Simulation summary

Bi in place of Si at the interface of NiSi(100) on Si(111), 1.3×10¹⁴ per cm²
functional: r²SCAN
remark: an idealized interface; this method failed its lab check
electron barrier: 0.29 eV
hole barrier: 0.48 eV

Ag (111)–ML ZrSe2 interface
functional: r2SCAN+rVV10 with HSE06 band edges
remark: this method failed a lab check: a barrier's change between two contacts, against spectra
electron barrier: 0.212 eV
hole barrier: 0.83 eV